Calculated properties

InGaZnO4 quenched into the amorphous state at 3 K ps⁻¹, O atom (bonded to 1 In and 3 Ga; to 3 Ga without the defect; 2.63 Å from the defect) at an O vacancy (charge +2; the missing O was bonded to 2 In and 2 Ga; nearest metals Ga at 2.0 Å, Ga at 2.3 Å, In at 2.5 Å, In at 2.5 Å and Ga at 3.0 Å)
functional: r²SCAN
remark: not checked against measurements; a learned potential made the glass; without the cell's charged background, about 0.2 eV higher per unit of positive charge; with the core hole its sign may differ
initial-state O 1s core-level shift (CLS) from the mean O binding energy in the defect-free film: 0.80 eV
initial-state ΔBE(O 1s) vs. the same atom without the defect: 0.57 eV